{"formula": "Pd4GeSi3", "sg": "R3", "case": "Sn substituting for Ge, 1 in 4", "xc": "PBE", "a-axis lattice constant [Å]": 6.901, "lattice parameter c [Å]": 8.845, "mean distance between the dopant and its 13 nearest neighbours [Å]": 2.921, "relative change in volume per atom [%]": 1.508}